DFT results

r2SCAN+U gives SrV3(BO3)4 [P1] a K/G of 2.48, a longitudinal sound velocity of 8.08 km s⁻¹, a transverse sound velocity of 4.14 km s⁻¹, a mean acoustic wave velocity of 4.63 km s⁻¹, a θ_Debye of 638 K and an amorphous limit of the lattice thermal conductivity of 1.9 W/(m K).

r2SCAN meta-GGA gives CoSc3Sn [P63/mmc, no. 194] an absorptive part ε2 of the interband dielectric function averaged from 800 to 2500 nm of 27.

r2SCAN+rVV10 gives WMoTe2S2 [P-6m2] a position of the reflectivity dip of 480 nm and a dip reflectivity R_dip of 38 %.

r2SCAN meta-GGA gives B2MoNi [P21/m, no. 11] an average QTAIM atomic volume of Mo of 12.3 Å3, an average QTAIM atomic volume of Ni of 9.7 Å3 and an average QTAIM atomic volume of B of 7.3 Å3.

r2SCAN+rVV10 gives Br2I4NpTl2 [C2/m, no. 12] a magnetization M of 0.00 μB per atom.

r2SCAN meta-GGA predicts that Ni2Y4Zn3 [P2/m, no. 10] has an average QTAIM atomic volume of Y of 17.0 Å3, an average QTAIM atomic volume of Ni of 19.6 Å3 and an average QTAIM atomic volume of Zn of 25.9 Å3.

r2SCAN+U gives Bi2CoRuO8 [Cmmm] a computed Eg^dir of 0.14 eV and a computed Eg (with SOC) of 0.11 eV.

HSE06 hybrid DFT gives SrZnOTe [P212121] a computed band gap Eg of 2.99 eV.

r2SCAN+U predicts that Cu3CdTi4O12 [Im-3] has a highest-frequency O NQR line of 0.469 MHz.

r2SCAN+rVV10 predicts that LiNp2Rb2S6 [C2/m, no. 12] has a dNN(Np–S) of 2.63 Å, a dNN(Li–S) of 2.77 Å and a dNN(Rb–S) of 3.30 Å.

r2SCAN meta-GGA predicts that Ir5MoNb4 [P4/mmm, no. 123] has a colour parameter L* of 81, a CIELAB a* of -3, a yellowness (b*) of -2 and a CIELAB chroma of 4.

r2SCAN meta-GGA gives Ba4Nb2O12Tc [R3m, no. 160] an effective mass of electrons of 12.00 m0.

r2SCAN meta-GGA predicts that CrMo2S4 [C2/c, no. 15] has an average QTAIM charge of Cr of 1.25 e, an average QTAIM charge of Mo of 1.21 e and an average QTAIM charge of S of -0.92 e.

r2SCAN+rVV10 predicts that IrNb2Te6 [C2/m, no. 12] has a colour parameter L* of 66, a CIELAB a* of 1, a yellowness (b*) of -5 and a CIELAB chroma of 5.

r2SCAN meta-GGA predicts that As4Ni3PdZr3 [Pm, no. 6] has a shear modulus G of 61.4 GPa, a Young's modulus E of 161 GPa, a Poisson's ratio (μ) of 0.31, a mass density of 7.71 g/cm^3, a bulk modulus B of 139 GPa and an elastic anisotropy (universal index) of 0.15.

r2SCAN meta-GGA gives InLa2Sn8 [P4/mmm, no. 123] a Re εr at 633 nm wavelength of -15 and an imaginary permittivity ε″ at 633 nm of 24.